Simulation summary

- clean anatase TiO2(101), F atom (bonded to Mo; F-Mo 1.84 Å; one of 2 alike) of intact adsorbed MoF6, θ = 0.86 nm⁻²: HSE06 ΔSCF on r²SCAN+rVV10 geometries (remark: its lab check passed, but had no case like this; at best metastable, as a reacted form is lower) EB(F 1s) (adsorbate-free surface E_vac = 0, calibrated to one experimental line) 690.44 eV
- clean AlN(10-10), F atom (bonded to C; F-C 1.36 Å; one of 3 alike) of intact adsorbed hexafluorobutadiene, θ = 1.08 nm⁻²: PBEsol ΔSCF on r²SCAN+rVV10 geometries (remark: its lab check passed, but had no case like this; at best metastable, as a reacted form is lower) EB(F 1s) (adsorbate-free surface E_vac = 0, calibrated to one experimental line) 691.58 eV
- pristine Si0.5Ge0.5(100) with buckled dimers in a p(2×2) arrangement, F atom (bonded to C; one of 6 alike) of intact adsorbed hexafluorobutadiene, θ = 0.82 nm⁻²: HSE06 ΔSCF on r²SCAN+rVV10 geometries (remark: its lab check passed, but had no case like this; one random arrangement of the alloy) EB(F 1s) (adsorbate-free surface E_vac = 0, calibrated to one experimental line) 691.25 eV
- clean MgO(100), F atom (bonded to Cl) of intact adsorbed ClF3, θ = 0.71 nm⁻²: HSE06 ΔSCF on r²SCAN+rVV10 geometries (remark: its lab check passed, but had no case like this; at best metastable, as a reacted form is lower; less sure, as electrons probably drifted into a level that the hole pulls down) EB(F 1s) (adsorbate-free surface E_vac = 0, calibrated to one experimental line) 688.34 eV
- bare β-Ga2O3 (010) surface, F atom (in F3Si; bonded to Si, and to Ga of the surface) of reacted SiF4 (split into F3Si (on Ga and O) and F (on Ga)), θ = 0.73 nm⁻²: HSE06 ΔSCF on r²SCAN+rVV10 geometries (remark: its lab check passed, but had no case like this; the surface is metastable, as it has a lower form; other products may be lower) EB(F 1s) (adsorbate-free surface E_vac = 0, calibrated to one experimental line) 693.86 eV
- amorphous HfO2 bearing 6.7 fluorine atoms per square nanometer, surface F atom (bonded to Hf; accepting an H bond from O; 1.6 Å below the adsorbate-free surface's top heavy atom) beside intact adsorbed H2O, θ = 0.84 nm⁻²: PBEsol ΔSCF on r²SCAN+rVV10 geometries (remark: its lab check passed, but had no case like this; one small patch, and a learned potential made the glass; the surface is metastable, as it has a lower form; a bond of the surface opens) EB(F 1s) (adsorbate-free surface E_vac = 0, calibrated to one experimental line) 690.91 eV
- non-crystalline HfO2 on top of a single WSe2 monolayer, added F atom (bonded to 3 W at 2.17 to 2.22 Å; 2.3 Å into the monolayer WSe2 from the interface) at a Se vacancy with added 2 F (charge 0; 1.3 Å into the monolayer WSe2 from the interface) in a stack: PBEsol ΔSCF on HSE06+D3(BJ) geometries (remark: atoms' shifts narrowly missed their lab check; one small model of the interface) F 1s BE with respect to the VBM of monolayer WSe2 (calibrated to one measured peak) 685.86 eV
- fluorinated wurtzite ZnO(10-10) slab, 11.9 F per nm², F atom (bonded to 2 Zn of the surface) of reacted XeF2 (split into FXe (on O) and F (on Zn)), θ = 0.75 nm⁻²: PBEsol ΔSCF on r²SCAN+rVV10 geometries (remark: its lab check passed, but had no case like this; the surface is metastable, as it has a lower form; other products may be lower) EB(F 1s) (adsorbate-free surface E_vac = 0, calibrated to one experimental line) 690.54 eV
- pristine Ti(0001), F atom (in C5HF4O2; bonded to C; one of 4 alike) of reacted hexafluoroacetylacetone (enol) (split into C5HF4O2 (on Ti), 2 × F (on Ti) and H (on Ti)), θ = 0.84 nm⁻²: PBEsol ΔSCF on r²SCAN+rVV10 geometries (remark: its lab check passed, but had no case like this; other products may be lower) BE(F 1s) relative to the Fermi edge with single-line experimental calibration 687.92 eV
- bare β-Si3N4(0001), F atom (bonded to N; one of 3 alike) of intact adsorbed NF3, coverage 0.67 per nm²: PBEsol ΔSCF on r²SCAN+rVV10 geometries (remark: its lab check passed, but had no case like this; the surface is metastable, as it has a lower form; at best metastable, as a reacted form is lower; less sure, as electrons probably drifted into a level that the hole pulls down) EB(F 1s) (adsorbate-free surface E_vac = 0, calibrated to one experimental line) 693.83 eV
- α-cristobalite SiO2(101) with 4.9 F per nm², surface F atom (bonded to Zr of the adsorbate; 0.4 Å above the adsorbate-free surface's top heavy atom) beside reacted Zr(NMe2)4 (split into C6H18FN3Zr (with F from the slab, on O and Si) and C2H6N (on Si)), coverage 0.61 per nm²: PBEsol ΔSCF on r²SCAN+rVV10 geometries (remark: its lab check passed, but had no case like this; other products may be lower) EB(F 1s) (adsorbate-free surface E_vac = 0, calibrated to one experimental line) 690.62 eV
- bare In0.5Ga0.5As(110), F atom (bonded to As of the surface) of reacted SF6 (split into F3S (with no bond to the surface), F (on In), F (on As) and F (on Ga)), coverage 0.69 per nm²: PBEsol ΔSCF on r²SCAN+rVV10 geometries (remark: its lab check passed, but had no case like this; the alloy is an ordered stand-in; other products may be lower) EB(F 1s) (adsorbate-free surface E_vac = 0, calibrated to one experimental line) 689.22 eV
- pristine W(110), F atom (in F4W; bonded to W, and to W of the surface; F-W 1.98 Å, F-surface W 2.27 Å; one of 2 alike) of the adsorbed product of the step WF5* → WF4* + F* (earlier: WF6 dissociates at its bond to F), θ = 0.88 nm⁻²: RPBE ΔSCF on r²SCAN+rVV10 geometries (remark: its lab check passed, but had no case like this; the product may have lower forms) BE(F 1s) relative to the Fermi edge with single-line experimental calibration 684.87 eV
- bare Ge(100), with buckled dimers (p(2×2)), F atom (in F4W; bonded to W; F-W 1.84 Å; one of 2 alike) of the adsorbed product of the step WF5* → WF4* + F* (earlier: WF6 dissociates at its bond to F), coverage 0.78 per nm²: PBEsol ΔSCF on r²SCAN+rVV10 geometries (remark: its lab check passed, but had no case like this; the product may have lower forms; less sure, as electrons probably drifted into a level that the hole pulls down) EB(F 1s) (adsorbate-free surface E_vac = 0, calibrated to one experimental line) 689.56 eV
- O/TiN(111) (1 ML in bulk-continuation N sites, 1/3 of the O present as OH), F atom (in CHF2; bonded to C; accepting an H bond from O; one of 2 alike) of reacted CF2 (turned into CHF2 (with H from the slab, on O)), θ = 1.08 nm⁻²: PBEsol ΔSCF on r²SCAN+rVV10 geometries (remark: its lab check passed, but had no case like this; an idealized termination; other products may be lower; the hole is probably overscreened in this small cell) BE(F 1s) relative to the Fermi edge with single-line experimental calibration 687.87 eV
- HfO2/SiO2/strained-Si0.5Ge0.5(001) stack (Si in-plane lattice parameter), added F atom (bonded to 1 Si at 1.60 Å; 0.9 Å into the amorphous SiO2 from the Si0.5Ge0.5/SiO2 interface at the channel's lower face) at a Si dangling bond (backed by one Ge, one O and one Si) with added F (charge 0; 0.2 Å into the amorphous SiO2 from the Si0.5Ge0.5/SiO2 interface at the channel's lower face) in a stack: PBEsol ΔSCF on HSE06 geometries (remark: atoms' shifts narrowly missed their lab check; one small model of the interface; the alloy is an ordered stand-in) F 1s BE referenced to the Si0.5Ge0.5 VBM (calibrated to a single experimental peak) 686.19 eV
- nitrided SiO2/Si(001), added F atom (bonded to 1 Si at 1.61 Å; 0.7 Å into the amorphous SiO2 from the interface) at a Si dangling bond (backed by three Si, a model of the Pb1 centre) with added F (charge 0; at the interface) in a stack: HSE06 ΔSCF (remark: atoms' shifts narrowly missed their lab check; one small model of the interface) F 1s BE (vs. Si VBM, calibrated to one measured peak) 685.04 eV
- bare (111) slab of bixbyite-phase In2O3, F atom (bonded to 3 In of the surface) of reacted MoF6 (split into F5MoO (with O from the slab, on In) and F (on In)), θ = 0.56 nm⁻²: PBEsol ΔSCF on r²SCAN+rVV10 geometries (remark: its lab check passed, but had no case like this; other products may be lower) EB(F 1s) (adsorbate-free surface E_vac = 0, calibrated to one experimental line) 689.59 eV
- clean rutile-SnO2(110) slab, F atom (in C5HF6O2; bonded to C; one of 6 alike) of reacted hexafluoroacetylacetone (enol) (split into C5HF6O2 (on Sn) and H (on O)), θ = 0.78 nm⁻²: PBEsol ΔSCF on r²SCAN+rVV10 geometries (remark: its lab check passed, but had no case like this; other products may be lower) EB(F 1s) (adsorbate-free surface E_vac = 0, calibrated to one experimental line) 693.55 eV
- clean (0001)-oriented α-Al2O3 surface, F atom (bonded to Si, and to Al of the surface) of intact adsorbed SiF2, θ = 0.73 nm⁻²: PBEsol ΔSCF on r²SCAN+rVV10 geometries (remark: its lab check passed, but had no case like this; partly dissociated, with a bond stretched by over 18%; at best metastable, as a reacted form is lower) EB(F 1s) (adsorbate-free surface E_vac = 0, calibrated to one experimental line) 691.71 eV
- clean NiSi(010) (Pnma setting, b the shortest axis), F atom (in F4Ta; bonded to Ta; one of 3 alike) of reacted TaF5 (split into F4Ta (on Si) and F (on Si)), θ = 0.89 nm⁻²: r²SCAN ΔSCF on r²SCAN+rVV10 geometries (remark: its lab check passed, but had no case like this; the thin slab distorts; the surface is metastable, as it has a lower form; other products may be lower) BE(F 1s) relative to the Fermi edge with single-line experimental calibration 685.18 eV
- bare monoclinic ZrO2(-111), F atom (in F4W; bonded to W, and to Zr of the surface; F-W 1.99 Å, F-surface Zr 2.26 Å) of the adsorbed product of the step WF5* → WF4* + F* (earlier: WF6 dissociates at its bond to F), coverage 0.75 per nm²: HSE06 ΔSCF on r²SCAN+rVV10 geometries (remark: its lab check passed, but had no case like this; the product may have lower forms) EB(F 1s) (adsorbate-free surface E_vac = 0, calibrated to one experimental line) 690.75 eV
- simulation model 2 of a non-crystalline SiO2 layer over non-crystalline InGaZnO4, added F atom (bonded to 2 In at 2.10 to 2.24 Å with an angle of 111°; 0.9 Å into the amorphous InGaZnO4 from the interface) at an O vacancy with added 2 F (charge 0; at the interface) in a stack: PBEsol ΔSCF on HSE06 geometries (remark: atoms' shifts narrowly missed their lab check; one small model of the interface) F 1s BE vs. amorphous InGaZnO4 VBM (calibrated to one measured line) 682.86 eV
- Ru(0001), with a quarter layer of O in hcp hollows (2×2), F atom (in F5W; bonded to W, and to Ru of the surface; one of 2 alike) of the adsorbed product of the step WF6 → WF5* + F*, coverage 0.99 per nm²: r²SCAN ΔSCF on r²SCAN+rVV10 geometries (remark: its lab check passed, but had no case like this; the product may have lower forms) BE(F 1s) relative to the Fermi edge with single-line experimental calibration 684.68 eV